rhombohedral Y4AgHg2In in R-3m / r²SCAN / E_f: -0.54 eV/atom
Cr3Si-type Nb3Sb / PET-OMat-S (machine-learned potential) / E_f: -0.26 eV/atom
hexagonal Sc2InAlO6 in P-6m2 / GGA-PBEsol / E_f: -2.91 eV/atom
monoclinic Pt2S2SeTe in C2/m / r2SCAN+D3(BJ) / E_f: -0.43 eV/atom